Computed values

1. CoBiSrSbO<sub>6</sub> in Pc: r²SCAN+U crystallographic density D<sub>x</sub> 7.34 g/cm3, decomposition energy ΔE<sub>d</sub> (compound minus competing phases) 17 meV/atom
2. Al<sub>2</sub>YO<sub>3</sub>N in Cmcm: DFT-r2SCAN shear modulus 144 GPa, tensile modulus 357 GPa
3. Bi2CoSnO6 in P21/c: r²SCAN+U+rVV10 crystallographic density D<sub>x</sub> 8.69 g/cm3, decomposition energy ΔE<sub>d</sub> (compound minus competing phases) 18 meV/atom
4. Co<sub>5</sub>Ti<sub>3</sub>B<sub>2</sub> in P4/mbm: DFT-r2SCAN formation energy per atom -0.5 eV per atom
5. IrRhMn in P4/mmm: DFT-r2SCAN crystallographic density D<sub>x</sub> 14.17 g/cm3, decomposition energy ΔE<sub>d</sub> (compound minus competing phases) 21 meV/atom, cohesive energy per atom 5.56 eV per atom, DOS(E<sub>F</sub>) 0.91 per eV per atom
6. Ta<sub>2</sub>ZnN<sub>4</sub> in Fd-3m: DFT-r2SCAN volume per atom 12 Å³ per atom
7. TiHfScMgO<sub>6</sub> in R3: r²SCANh formation energy per atom -3.5 eV per atom
8. Co4Sn5 in P-4c2: DFT-r2SCAN crystallographic density D<sub>x</sub> 8.56 g/cm3, decomposition energy ΔE<sub>d</sub> (compound minus competing phases) 179 meV/atom, cohesive energy per atom 3.73 eV per atom, DOS(E<sub>F</sub>) 0.13 per eV per atom
9. Ta3N4 in Amm2: DFT-r2SCAN formation energy per atom -1.3 eV per atom
10. CoTaAs<sub>2</sub>(100) in Pnma, spin-unpolarized: DFT-PBEsol work function Φ 4.3 eV
11. CaMg<sub>8</sub>TcC<sub>10</sub>N<sub>20</sub> in P-3m1: DFT-r2SCAN (remark: the magnetic order is undecided) magnetization M 0.0 μB per atom
12. PtTiTe4 in P2/m: DFT-r2SCAN formation energy per atom -0.5 eV per atom
13. Al<sub>2</sub>MgSiO<sub>6</sub> in P2<sub>1</sub>/c: DFT-r2SCAN theoretical bandgap energy 5.3 eV
14. Mo<sub>3</sub>N<sub>20</sub>(100) in I4<sub>1</sub>/amd: DFT-r2SCAN surface formation energy 0.2 J m⁻²
15. chalcopyrite ZnSnN2 in I-42d: DFT-PBEsol magnetization M 0.0 μB per atom
16. KAgNO<sub>3</sub>F in Imm2: DFT-r2SCAN magnetization M 0.0 μB per atom